Calculated properties

Crystal & Symmetry & Functional & Lowest Γ-point phonon frequency excluding acoustic modes (imaginary reported as negative) [cm-1] \\
\hline
BaSrIn4Sb4 & P-3m1 & PET-OMat-S (machine-learned potential) & 24.62 \\